| Crystal | Method | Spacing [Å] |
|---|---|---|
| Ir(111) on Ti2N(111) (anti-rutile structure) | r2SCAN+rVV10 | 2.17 |